ωB97M-V/SMD//B3LYP-D4 with no outer waters predicts that [FeF3(OH)]²⁻ in aqueous solution (distorted tetrahedral, quintet) has an IAO-derived charge on the iron atom of 1.40 e, a mean q_IAO per F ligand of -0.86 e, a hydroxide ligand IAO charge of -0.82 e, an intrinsic atomic orbital (IAO) charge of the most positive hydrogen of 0.364 e and a spin population ρ_s(Fe) of 3.74.

rev-vdW-DF2 gives the band of the Hf-Cl stretch of Cl bonded to Hf (2 modes per cell) at the reacting site after the step O-H* + HfCl4 → O-HfCl3* + HCl on silicon (100)-(2×1) surface with one OH group and one hydrogen atom per dimer and the groups lined up on one side of the row (1.2 nm² supercell) (remark: the product may have lower forms) a harmonic freq. (intensity-weighted avg.) of 353 cm⁻¹.

optB88-vdW//rev-vdW-DF2 gives CH3CCHCCH2 adsorbed on Co/Si-terminated CoSi2(110) (remark: the same calculation in rev-vdW-DF2 missed its lab check) a ΔE_f [CH4(g)/H2(g) reference] of 4.00 eV.

LAK on r2SCAN geometries predicts that an O atom (bonded to 3 In and 1 Zn; 2.69 Å from the defect) at an O vacancy holding one H (charge +1; as H on metal; the missing O was bonded to 3 In and 1 Zn; nearest metals In at 1.9 Å, In at 2.5 Å, Zn at 2.6 Å, In at 2.7 Å and In at 3.3 Å) in non-crystalline In–Ga–Zn oxide with [In]:[Ga]:[Zn] = 2:1:1 (remark: such values missed their lab check; a learned potential made the glass; includes a lasting rearrangement of the glass) has an oxygen-17 quadrupolar coupling C_Q of -2.40 MHz.